compound	symmetry	theory	result	observed
Ca1 Na1 Sb1	P-62m	r2SCAN+rVV10	density 3.59 g/cm³; energy above competing phases -30 meV/atom; cohesive energy 3.00 eV/atom	-
Ca1 Co1 Cu1 O6 Sm1	R3	r2SCAN meta-GGA	density 6.41 g/cm³; energy above competing phases 49 meV/atom	-
Cs3 O6 Tl3 W1	R3	r2SCAN meta-GGA	density 7.62 g/cm³; energy above competing phases 100 meV/atom; cohesive energy 4.15 eV/atom	-
Li4 Sb4 Sr3	Immm	r2SCAN meta-GGA	density 4.48 g/cm³; energy above competing phases -15 meV/atom; cohesive energy 3.03 eV/atom; states at Fermi level 0.09 per eV per atom	density = 4.52 g/cm³ (single crystal, measured density)
BaIr2Al9	P6/mmm	r2SCAN meta-GGA	density 5.45 g/cm³; energy above competing phases -33 meV/atom; cohesive energy 4.68 eV/atom; states at Fermi level 0.13 per eV per atom	-
Cr1 P2 W1	P6_3/mmc	DFT (PBEsol)	density 9.40 g/cm³; states at Fermi level 0.56 per eV per atom	-
Ba2 Cl1 Cs1 I4	I4/mcm	r2SCAN+rVV10	density 4.73 g/cm³; energy above competing phases 65 meV/atom; cohesive energy 3.71 eV/atom	-
2H-CuScO2	-	r2SCAN meta-GGA	density 4.59 g/cm³; energy above competing phases 8 meV/atom; cohesive energy 5.99 eV/atom	-